Simulation summary

Formula  Space group  Method  Result
PuP2S6  P4_2/m  r2SCAN+rVV10 shifted to the HSE06 gap  refractive index at long wavelengths 2.57; electronic permittivity 6.61; refractive index at 589 nm 2.33; birefringence at long wavelengths 0.296; birefringence at 589 nm 0.800; onset of direct absorption at 1 per μm 1.40 eV
Pd6Au2Bi  C2/m  r²SCAN  energy of formation -0.13 eV per atom
Sc2PdGa3  Fmmm  r²SCAN  resistivity times mean free path along worst axis 23.8 ×10⁻¹⁶ Ω m²
Mg2CrBr6  C2/m  HSE  calculated band gap 2.49 eV